Calculated properties

Ga3In2P2Sb3(010) slab (space group Cm), 8.5 Å slab by r2SCAN+D3(BJ)-ATM -> E_vac − E_CBM 3.89 eV
TlCaI3, 2D sheet by HSE12 -> E_vac − E_CBM 2.29 eV